At the transition-state theory on rev-vdW-DF2//r2SCAN+rVV10 level, the reaction Si-H* + Hf(NEtMe)4 → Si-NEtMe* + HfH(NEtMe)3 (Hf(NEtMe)4 = tetrakis(ethylmethylamido)hafnium) on Si(100)-(2×1) with two H per dimer, one on each dimer atom (A = 1.18 nm², P = 10 Pa) (remark: this method missed its lab check on sticking probabilities; a higher saddle may lie on the way; an unconfirmed saddle; crowded by its periodic images; from a constrained structure, not a true saddle; with estimated vibrations) shows a log10 of the forward rate constant from the adsorbed state (s⁻¹) at 250 °C of 1.4.
At the r2SCAN+rVV10 level, Re_Zr in free-standing monolayer β-ZrNCl (remark: depends on the cell's size; the carrier is lower when delocalised; such values missed their lab check) shows a (1-/2-) level relative to the valence band maximum of 3.43 eV, a (1-/2-) level's depth below the conduction band minimum of -1.24 eV and a (-1/-2) charge transition level relative to the vacuum level of -3.52 eV.